DFT results

Calculations on the (001) surface of RhBi2 (P21/c) (9.3 Å film) with r²SCAN yield a ⟨d_NN⟩ of 2.662 Å, an extent of the slab's atomic coordinates along the surface normal of 7.462 Å and a shortest interatomic contact of 2.605 Å.
Calculations on the (010) surface of orthorhombic B₂GdRu₂ (Fddd) (8.9-Å-thick slab) with PBEsol yield a ⟨d_NN⟩ of 2.151 Å, an extent of the slab's atomic coordinates along the surface normal of 7.294 Å and a shortest interatomic contact of 1.976 Å.
Calculations on the (112̄0) surface of rhombohedral La₂NiO₆Ti (R3̄) (8.3-Å-thick slab) with HSE06 (remark: not the ground state) yield a ⟨d_NN⟩ of 2.002 Å, an extent of the slab's atomic coordinates along the surface normal of 7.501 Å and a shortest interatomic contact of 1.817 Å.
With HSE06, we obtain for the (010) surface of orthorhombic CaP₄Sr₂ (Fdd2) (8.6-Å-thick slab) a ⟨d_NN⟩ of 2.556 Å, an extent of the slab's atomic coordinates along the surface normal of 7.087 Å and a shortest interatomic contact of 2.209 Å.
Calculations on the (010) surface of orthorhombic AgBa (Pnma) (9.7-Å-thick slab) with r²SCAN yield a ⟨d_NN⟩ of 3.114 Å, an extent of the slab's atomic coordinates along the surface normal of 7.598 Å and a shortest interatomic contact of 2.811 Å.
Calculations on the (001) surface of orthorhombic Ni₈Si₂Zn (Immm) (10.6-Å-thick slab) with r²SCAN yield a ⟨d_NN⟩ of 2.324 Å, an extent of the slab's atomic coordinates along the surface normal of 9.105 Å and a shortest interatomic contact of 2.255 Å.
Calculations on a (100) film of Co₂SnZr₂ (~11 Å thick, indexed on the ordered crystal's axes, outermost Co replaced by Ir) with PBEsol yield a ⟨d_NN⟩ of 2.610 Å, a thickness t measured between outermost atomic centres of 9.196 Å and a nearest-neighbour distance from a substitution site to the rest of the slab of 2.622 Å.
Calculations on a (001) film of In6GaBi2 (about 8 Å thick (on the ordered crystal's own axes), with Hg for the outermost In) with PBEsol yield a ⟨d_NN⟩ of 3.088 Å, a thickness t measured between outermost atomic centres of 5.053 Å and a nearest-neighbour distance from a substitution site to the rest of the slab of 3.089 Å.
With HSE06, we obtain for the (112̄0) surface of hexagonal Ba₂CuLiP₂ (P6̄m2) (10.7-Å-thick slab) a ⟨d_NN⟩ of 2.618 Å, an extent of the slab's atomic coordinates along the surface normal of 8.958 Å and a shortest interatomic contact of 2.273 Å.
Calculations on the (001) surface of MgY2F8 (C2/m) (8.6 Å film) with HSE06 yield a ⟨d_NN⟩ of 2.050 Å, an extent of the slab's atomic coordinates along the surface normal of 7.284 Å and a shortest interatomic contact of 1.904 Å.
Calculations on the (0001) surface of hexagonal Ba₃CaSr₃ (P6₃/m) (13.7-Å-thick slab) with r²SCAN yield a ⟨d_NN⟩ of 4.192 Å, an extent of the slab's atomic coordinates along the surface normal of 10.75 Å and a shortest interatomic contact of 4.091 Å.
With r²SCAN, we obtain for the (11-20) surface of CaZnGe (P63/mmc) (4.2 Å film) a ⟨d_NN⟩ of 2.598 Å, an extent of the slab's atomic coordinates along the surface normal of 2.061 Å and a shortest interatomic contact of 2.403 Å.
Calculations on a (11-20) film of MgZnIn (about 9 Å thick, with Al for the outermost In) with PBEsol yield a ⟨d_NN⟩ of 2.760 Å, a thickness t measured between outermost atomic centres of 7.061 Å and a nearest-neighbour distance from a substitution site to the rest of the slab of 2.586 Å.
With HSE06, we obtain for the (010) surface of orthorhombic BaCl₂O₆ (Fdd2) (13.3-Å-thick slab) a ⟨d_NN⟩ of 1.615 Å, an extent of the slab's atomic coordinates along the surface normal of 13.06 Å and a shortest interatomic contact of 1.459 Å.
With r²SCAN, we obtain for the (110) surface of CuAu5Sn4 (I4) (11.8 Å film) a ⟨d_NN⟩ of 2.701 Å, an extent of the slab's atomic coordinates along the surface normal of 10.31 Å and a shortest interatomic contact of 2.584 Å.
Calculations on the (010) surface of double perovskite IrLa₂MgO₆ (11.2-Å-thick slab) with r²SCAN yield a ⟨d_NN⟩ of 2.065 Å, an extent of the slab's atomic coordinates along the surface normal of 10.44 Å and a shortest interatomic contact of 1.912 Å.
With r²SCAN, we obtain for the (100) surface of BaCaSb (P4/nmm) (7.4 Å film) a ⟨d_NN⟩ of 3.304 Å, an extent of the slab's atomic coordinates along the surface normal of 6.220 Å and a shortest interatomic contact of 3.147 Å.
Calculations on the (100) surface of orthorhombic As₂In₃P (Imm2) (6.4-Å-thick slab) with r²SCAN yield a ⟨d_NN⟩ of 2.576 Å, an extent of the slab's atomic coordinates along the surface normal of 4.810 Å and a shortest interatomic contact of 2.519 Å.
With r²SCAN, we obtain for the (110) surface of Hf2ZrIrN (Cmcm) (6.2 Å film) a ⟨d_NN⟩ of 2.271 Å, an extent of the slab's atomic coordinates along the surface normal of 5.093 Å and a shortest interatomic contact of 2.098 Å.
Calculations on the (010) surface of orthorhombic MoTaW₂ (Immm) (6.7-Å-thick slab) with r²SCAN yield a ⟨d_NN⟩ of 2.709 Å, an extent of the slab's atomic coordinates along the surface normal of 4.499 Å and a shortest interatomic contact of 2.676 Å.
Calculations on a (11-20) film of Si₂TaTi (parent-cubic {110} orientation, thickness of about 7 Å, with replacement of the outermost silicon by carbon) with PBEsol yield a ⟨d_NN⟩ of 2.184 Å, a thickness t measured between outermost atomic centres of 5.006 Å and a nearest-neighbour distance from a substitution site to the rest of the slab of 2.047 Å.
Calculations on the (101) surface of Ru2IrCuAl2 (P4/mmm) (8.4 Å film) with r²SCAN yield a ⟨d_NN⟩ of 2.485 Å, an extent of the slab's atomic coordinates along the surface normal of 7.104 Å and a shortest interatomic contact of 2.421 Å.
With r2SCAN+D3(BJ), we obtain for a sheet of trigonal PdPtSeTe₃ (P3m1) (thickness 1 layer) a ⟨d_NN⟩ of 2.646 Å, a thickness t measured between outermost atomic centres of 8.030 Å and a lattice parameter along the a axis of 3.950 Å.
Calculations on the (11-20) surface of MgLaCu2Ga2 (P-3m1) (8.5 Å film) with r²SCAN yield a ⟨d_NN⟩ of 2.606 Å, an extent of the slab's atomic coordinates along the surface normal of 6.470 Å and a shortest interatomic contact of 2.416 Å.